crystal, symmetry, case, method, electronic DOS in a window of about ±0.2 eV centered on the Fermi energy [states/eV per atom]
As1 Fe2 Li2 P1, "P4mm, #99", (110) plane strained biaxially by +2%, r2SCAN, 0.520
Se4 Si1 Zr1, "P4̄m2, #115", under 2 GPa, PBE, 0.173